MACE-MPA-0+D3(BJ) (machine-learned potential) gives a freestanding sheet of orthorhombic vanadium pentoxide in Pmmn (layer count 1) a cleaving energy of 0.37 J/m^2.